Computed values

ordered Zn0.5Hg0.5PbO3 (R3, #146) / HSE12+SOC / theoretical minimum vertical band gap 0.913 eV
GeSiC2 (R3m), +2.4% shear strain between [1-100] and [0001] / DFT-r2SCAN / theoretical minimum vertical band gap 2.136 eV
Ge5Si (I-4m2, #119), +1.6% biaxial strain parallel to (001) / B3PW91 (remark: doubtful: the k-mesh, or the interpolation on it, may be too coarse) / theoretical minimum vertical band gap 1.096 eV
SrPbCl4 (P4/mmm) / DFT-HSE06 / theoretical minimum vertical band gap 5.008 eV
cubic spinel ZnGa2O4, uniaxial [111] strain of -1.5%, laterally clamped / DFT-r2SCAN / theoretical minimum vertical band gap 3.452 eV
KBrF2 (R-3m) / DD-RSH-CAM / theoretical minimum vertical band gap 7.693 eV
LuCuSe2 (Pnma, #62), using the ScCuSe2 cell parameters / r²SCAN+D3(BJ)-ATM / theoretical minimum vertical band gap 1.539 eV
InGaAlSb3 (Pmm2, #25) / DFT-HSE06 / theoretical minimum vertical band gap 0.898 eV